net reaction MoF6(gas) + 6 Al(CH3)3(gas) → Mo(solid) + 6 Al(CH3)2F(gas) + 3 C2H6(gas) / ωB97M(2) with measured sublimation enthalpies (remark: the same calculation in ωB97M-V missed its lab check) / reaction enthalpy at 298 K -10.35 eV
reaction 4 Ru(tmm)(CO)3(g) + 95/3 Al(CH3)3(g) + 16/3 H2(g) → Ru4Al13(s) + 56/3 AlH(CH3)2(g) + 8 C2H2(g) + 12 CO(g) + 173/3 CH3(g), tmm: trimethylenemethane / ωB97M-V with measured sublimation enthalpies and rev-vdW-DF2's formation energy of the solid (remark: this method missed its lab check) / reaction enthalpy at 298 K 121.23 eV
the reaction Ru(acac)3(g) + 9/2 H2(g) → Ru(s) + 3 CH3CCH(g) + 3 C2H2(g) + 6 H2O(g), acac: acetylacetonate / ωB97M-V with measured sublimation enthalpies (remark: this method missed its lab check) / reaction enthalpy at 298 K 9.16 eV
the reaction Rh(CH2CHCH2)(CO)2(g) + 17/4 O2(g) → Rh(s) + 3 CO2(g) + 2 CO(g) + 5/2 H2O(g) / ωB97M-V with measured sublimation enthalpies (remark: this method missed its lab check) / reaction enthalpy at 298 K -18.72 eV
reaction Ti(N(CH3)2)2Cl2(g) + 3/2 Si2H6(g) → TiSi2(s) + 2 CH3NCH2(g) + SiCl2(g) + 11/2 H2(g) / ωB97M-V with measured sublimation enthalpies and rev-vdW-DF2's formation energy of the solid (remark: this method missed its lab check) / reaction enthalpy at 298 K 2.58 eV
reaction NiCp(NO)(g) + Si2H6(g) → NiSi2(s) + 1/3 CpH(g) + 2/3 C2H2(g) + HCN(g) + CO(g) + 10/3 H2(g) / ωB97M-V with measured sublimation enthalpies and rev-vdW-DF2's formation energy of the solid (remark: this method missed its lab check) / reaction enthalpy at 298 K -2.03 eV
reaction Ir(EtCp)(cod)(g) + 15 (CH3)2NNH2(g) → Ir(s) + 15 CH3NCH2(g) + 15 HCN(g) + 51/2 H2(g), cod: 1,5-cyclooctadiene / ωB97M(2) with measured sublimation enthalpies (remark: the same calculation in ωB97M-V missed its lab check) / reaction enthalpy at 298 K 21.01 eV
the reaction Ti(CH3CH(CH3)O)4(g) + 3 AlH3(N(CH3)3)(g) → Al3Ti(s) + 3 N(CH3)3(g) + 4 CH3C(CH3)O(g) + 13/2 H2(g) / ωB97M(2) with measured sublimation enthalpies and rev-vdW-DF2's formation energy of the solid (remark: the same calculation in ωB97M-V missed its lab check) / reaction enthalpy at 298 K 5.36 eV
reaction Nb(N(CH3)2)5(g) + 19/2 SiH2Cl2(g) → NbSi2(s) + 4 SiHCl3(g) + 7/2 SiCl2(g) + 5 HCN(g) + 10 H2(g) + 5 CH4(g) / CCSD(T) with measured sublimation enthalpies and rev-vdW-DF2's formation energy of the solid / reaction enthalpy at 298 K 7.28 eV
reaction Ir(acac)(CO)2(g) + SiH2Cl2(g) → IrSi(s) + CH3C(O)CHCCH2(g) + 1/2 CO2(g) + 3/2 CO(g) + 2 HCl(g) + 1/2 H2O(g), acac: acetylacetonate / CCSD(T) with measured sublimation enthalpies and rev-vdW-DF2's formation energy of the solid / reaction enthalpy at 298 K 2.24 eV